DFT results

| formula | system | method | remark | result |
|---|---|---|---|---|
| Ni-site Mn at the commensurate NiAl(110)/3C-SiC(111) heterointerface, Si-terminated on the SiC side | most open Ni site substituted (one solute per 1.16 nm²), 10:14 commensurate cells, misorientation 10.9°, SiC strains 1.4% and -0.6% | r2SCAN | not checked against measurements; an idealized interface, with no sites tried inside the SiC | segregation energy E_seg (zero: solute substituting in bulk NiAl, negative: bound) -0.91 eV |
| Mn substituting for Ni at the coincidence interface of NiAl(110) with N-terminated wurtzite AlN(000-1) | one solute atom per 0.93 nm², matched at 8:11 surface cells, rotated by 12.4°, AlN strained by 3.7% and -2.7% | PBEsol | not checked against measurements; an idealized interface, with no sites tried inside the AlN | E_seg at the most stable segregation site, relative to a substitutional site in bulk NiAl (negative if bound) -0.84 eV |
| Mn-for-Ni substitution at the coincidence-type interphase boundary between (110)-oriented NiAl and (0001)-oriented Ru | Ni site, d = 1.3 Å from interface, 0.93 nm²/solute atom, surface cells 8:15, twist θ = 30°, ε(Ru) = -0.2% and -2.2% | r2SCAN | not checked against measurements; an idealized interface, with no sites tried inside the Ru | segregation energy E_seg (zero: solute substituting in bulk NiAl, negative: bound) -0.73 eV |
| W substituting for Ni at the coincidence interface of NiAl(110) with two sheets of graphene | most compressed Ni site substituted, 1 solute/1.04 nm², supercell of 9:20 surface cells, relative rotation 30°, strain in graphene 0.8% and -1.2% | r2SCAN+rVV10 | not checked against measurements; an idealized interface, with no sites tried inside the graphene | segregation energy E_seg (zero: solute substituting in bulk NiAl, negative: bound) 0.13 eV |